Calculated properties

ordered Ga0.75Al0.25N (C2/m) / r²SCAN / mean bond length between the Ga site and its 6 nearest neighbours: 2.101 Å
ordered YGa0.5Al0.5N2 (P2/m) / GGA-PBEsol / mean bond length between the Ga site and its 6 nearest neighbours: 2.205 Å
YGa4N5 (C2/m) / r²SCAN / mean bond length between the Ga site and its 6 nearest neighbours: 2.164 Å
ScCu3Ga2O6 (C2/m) / GGA-PBEsol / mean bond length between the Ga site and its 6 nearest neighbours: 1.998 Å
ordered Ga0.75In0.25N (C2/m) / GGA-PBE / mean bond length between the Ga site and its 6 nearest neighbours: 2.201 Å
AuGaCl4 (C2/m) / PBE+D3(BJ) / mean bond length between the Ga site and its 6 nearest neighbours: 2.410 Å
Ga2NbSbO8 (Cm) / r²SCAN / mean bond length between the Ga site and its 6 nearest neighbours: 1.998 Å